According to r2SCAN+rVV10, the etch step *RuO2 + *O → RuO3(g) (the Ru is an adatom, and takes O from the terrace) on Ru(10-10) with a terrace O coverage of 1.1 nm⁻² (0.92 nm² supercell) (remark: not checked against measurements; a higher saddle may lie on the way; its electronic state is in doubt; r2SCAN+rVV10's magnetism here may be an artefact; the saddle may be that of another motion) has an activation barrier of 0.71 eV, a reverse barrier (from the adsorbed products) of 0.07 eV and an overall barrier (largest rise from any state to a later one, desorption included) of 7.58 eV.

According to r2SCAN ΔSCF on r2SCAN+rVV10 geometries, a surface Hf atom (bonded to 5 O; 3.1 Å below the adsorbate-free surface's top heavy atom) beside reacted SiH2 (turned into H3OSi (with OH from the slab, on O)) on amorphous HfO2 with 6.7 OH per nm² (coverage 0.84 per nm²) (remark: its lab check passed, but had no case like this; one small patch, and a learned potential made the glass; other products may be lower; less sure for a transition metal in a compound) has an initial-state part of the Hf 4f7/2 shift (relative to the substrate's own line) of 0.09 eV.

According to r²SCAN, vacancy-compensated Al-doped Pca2₁ Hf0.75Zr0.25O2, Al on 6.25% of cation sites and vacancies on 1.56% of O sites (zero pressure, single Hf23Zr7Al2O63 SQS realization, uniform (no nucleation or domain walls) switching through the tetragonal phase) (remark: not checked against measurements; the tetragonal structure is distorted) has a switching barrier of 51.2 meV per formula unit, an energy of the reversed state relative to the start, with the dopants left in place of 35.4 meV per formula unit and a spontaneous polarization (half the charge switched along c) of 41.4 μC/cm².

At the r2SCAN+rVV10 level, Ta(NtBu)(NEt2)3 adsorbed on Ge(100)-(2×1), with one H on each dimer atom (molecular adsorption, coverage 0.39 nm⁻²) shows a net Bader charge on the adsorbate of -0.04 e and a vacuum level shift on adsorption of -0.15 eV.

At the DD-r2SCAN level, Ca on Al's site next to Ca on Al's site in wurtzite AlN (space group P63mc) (in its lowest form at each charge) (remark: the spin is unsure; not checked against measurements) shows a transition level above valence band (+1/0) of 1.15 eV, a pressure coefficient of the transition level's height above the valence band (+1/0) of -1 meV/GPa and a pressure coefficient of the transition level's depth below the conduction band (+1/0) of 45 meV/GPa.

According to r2SCAN+rVV10, antipolar orthorhombic (Pbca) Hf0.5Zr0.5O2 doped with 12.5 cat.% Ti (coherent with the (111) plane of the polar phase at 0% biaxial strain, in its own most stable orientation, one SQS supercell (Hf14Zr14Ti4O64)) has an effective coordination number of Ti of 6.5, a mean bond length of Ti of 2.044 Å, an effective coordination number of Hf of 6.9, a mean bond length of Hf of 2.133 Å, an effective coordination number of Zr of 6.8 and a mean bond length of Zr of 2.145 Å.

At the rev-vdW-DF2 level, Ru/Si-terminated CsCl-type RuSi(110) precovered with 12.3 F per nm², with SiCl4 adsorbed (supercell area of 0.97 nm²) (remark: the surface itself rearranges; the layer rearranges into a lower form than its reference; an adsorbed state may be short-lived; the layer has a lower arrangement that the search missed; may include a further rebuilding of the surface) shows a longest Cl-Si bond length within the adsorbate of 2.04 Å.

According to rev-vdW-DF2, Ru(tmm)(CO)3 adsorbed on Al-terminated RuAl(100) precovered with 16.1 H per nm² (1.61 nm² cell, tmm: trimethylenemethane) (remark: this method missed its lab check on clean surfaces) has an adsorption energy (negative if bound) of -2.21 eV and a change in adsorption energy from the clean surface (positive if weaker) of -0.68 eV.

At the r²SCAN level, cobalt (space group P63/mmc, hexagonal) (under uniaxial tension along [0001], all other stress components relaxed) shows a true tensile stress (at 1% tensile strain) of 3.23 GPa, a true tensile stress (at 2.5% tensile strain) of 7.92 GPa, a true tensile stress (at 5% tensile strain) of 14.9 GPa, a true tensile stress (at 7.5% tensile strain) of 20.5 GPa and a true tensile stress (at 10% tensile strain) of 24.7 GPa.

According to HSE06 on r2SCAN geometries, the F-43m phase of InP with Ca-for-In substitution at 6.25% of the In positions (doping level 1.2×10²¹ cm⁻³) (ordered neutral dopants, r2SCAN+rVV10 lattice parameters of the pristine host, spin-orbit coupling neglected) (remark: not checked against measurements) has a dopant scattering potential for holes (rms matrix element times cell volume, between states 0.76 Å⁻¹ apart and 0.25 eV from the band edge) of 34 eV Å³.

According to HISS, Au on Ge's site in rutile GeO2 (space group P42/mnm) (net spin 1 μB at charge 0 and 2 μB at charge -1) (remark: from an extrapolated curve; such barriers missed their lab check, and real ones can be far lower) has a classical capture barrier from the configuration-coordinate curves (hole capture at charge -1) of 0.75 eV.

At the r2SCAN+rVV10 level, a freestanding (010)-oriented nonpolar Pbcn ZrO2 thin film with a thickness of 6 cation layers (1 adsorbed H2O per face per 26 Å² surface unit cell, indices based on a 5.0 × 5.6 × 5.2 Å unit cell) (remark: not checked against measurements; the Pbcn crystal isn't quite a minimum; it may have no barrier to the lower form; only metastable) shows a spacing between cation layers 1 and 2 (counted from the surface, mean of both faces) of 2.842 Å, a spacing between cation layers 2 and 3 (counted from the surface, mean of both faces) of 2.843 Å and a spacing between cation layers 3 and 4 (counted from the surface, mean of both faces) of 2.838 Å.

According to r²SCAN, an O atom (bonded to 3 In; 2.55 Å from the defect) at an O vacancy holding one H (charge -1; as H on metal; the missing O was bonded to 1 In and 2 Ga; nearest metals Ga at 1.6 Å, Ga at 1.6 Å, In at 2.3 Å, In at 3.4 Å and Ga at 3.6 Å) in amorphous InGaO_x (In/Ga = 1/1) (remark: not checked against measurements; a learned potential made the glass; metals trap two of the electrons, and in HSE06 such forms are almost never as stable as charge +1; without the cell's charged background, about 0.2 eV higher per unit of positive charge; with the core hole its sign may differ) has an initial-state O 1s binding-energy shift (relative to its element's mean in the defect-free film) of -0.61 eV and an initial-state O 1s binding-energy shift (relative to the same atom without the defect) of -0.24 eV.

At the rev-vdW-DF2 level, AlClF* → AlF* + Cl* on the Al-terminated D0₂₃ ZrAl3(110) surface (remark: this method missed its lab check) shows an activation barrier from the adsorbed reactant of 0.37 eV.

At the r²SCAN level, a Zn atom (bonded to 5 O at 1.92 to 2.28 Å) in a-In–Ga–Zn–O with cation ratio In:Ga:Zn = 4:1:1 (quenched structure 6, no defects) (remark: such values missed their lab check; a learned potential made the glass) shows a quadrupole coupling C_Q of ⁶⁷Zn of -24.6 MHz and a field-gradient asymmetry η of 0.51.

At the GGA-PBEsol level, Zr randomly substituted for Rh in rhodium (space group Fm-3m, cubic) (5.8 for every 100 atomic sites of the perfect crystal) shows a density of 12.3 g/cm³ and a volume change from the perfect crystal with as many sites (uncertain by 0.5 points or more) of 2.6 %.